First-principles data

Crystal & Space group & System & Method & Remark & Result \\
\hline
Ge7Si5 & R3 & neutral Si vacancy (site 3 of 5), 24-site supercell & optB86b-vdW & - & calculated gap between filled and empty levels 0.000 eV \\
(0 0 1) CoCu2 surface & I4/mmm & 5.6 Å slab & DFT (PBE) & - & work function 4.67 eV \\
Pt3Se4S2 & R3 & - & optB88-vdW & doubtful: it relaxed to a cell whose proportions differ from the given one's by over 8% & volume 21.1 Å³/atom \\
(11-20) RhCu surface & P-6m2 & 5.3 Å slab & DFT (PBE) & - & mean distance to the nearest neighbour 2.550 Å; distance between the film's outermost nuclei 3.882 Å; shortest distance between two atoms 2.516 Å \\
NaLiTaNbO6 & Cm & - & DFT (r2SCAN) & doubtful: it includes the strain energy of another functional's geometry & energy of mixing from Li2TaNbO6 and Na2TaNbO6 in the Amm2 structure 3.880 meV/atom \\
HfVS4 & P2/c & isolated sheet, 2 layers thick & r2SCAN+rVV10 & - & work function 6.13 eV \\
(0 1 0) ordered NbAs0.5P0.5 surface & Imm2 & 5.1 Å slab & WC & - & work function 4.20 eV \\
SnGeSi4 & Imm2 & (100) surface, 8.1 Å film, hydrogen-capped & revPBE & - & electron affinity 3.46 eV \\